DFT results

RPBE on rescaled r2SCAN geometries run on MoSi₂ (space group I4/mmm, No. 139), unsupported 1.81-nm-thick nanosheet with (110) faces, made, 8 atomic planes, ordered array of 5.6 O adatoms per nm² on the upper surface, at 300 K, current flow in the [11̄0] direction (remark: not checked against measurements) finished: ballistic conductance per unit width at E − EF = -0.2 eV = 5.03 G₀/nm, ballistic conductance per unit width at E − EF = -0.1 eV = 4.39 G₀/nm, ballistic conductance per unit width at E − EF = +0.1 eV = 6.87 G₀/nm, ballistic conductance per unit width at E − EF = +0.2 eV = 6.56 G₀/nm
r2SCAN with spin–orbit coupling run on BaMg₂Si₂ (space group I4/mmm, No. 139), r2SCAN-optimized geometry finished: G/A (ballistic) across (001) = 0.100 ×10¹⁵ S/m², G/A (ballistic) across (100) = 0.119 ×10¹⁵ S/m², G/A (ballistic) across (110) = 0.120 ×10¹⁵ S/m², G/A (ballistic) across (101) = 0.120 ×10¹⁵ S/m², G/A (ballistic) across (111) = 0.120 ×10¹⁵ S/m²
PBEsol ΔSCF on r2SCAN+rVV10 geometries run on bare Mo(110) slab, Cl atom (bonded to Al, and to Mo of the surface) of intact adsorbed AlCl3, surface coverage 0.89 nm⁻² (remark: its lab check passed, but had no case like this; at best metastable, as a reacted form is lower) finished: Cl 2p3/2 XPS peak position on a Fermi-referenced binding-energy scale calibrated with one measured line = 198.93 eV
DFT-r2SCAN run on HfSiO4 (space group I41/amd), vacancy of Hf next to interstitial H, charge -1, C1 symmetry, atom: the defect's H, with 1 O as neighbours (remark: further local modes may be missing) finished: H···A distance (A = nearest acceptor faced by O–H, here O) = 2.1 Å, donor–acceptor distance d(O···O) for the closest acceptor faced by O–H = 2.88 Å, θ(O-H...O) to the closest acceptor in front of the O-H bond = 136 deg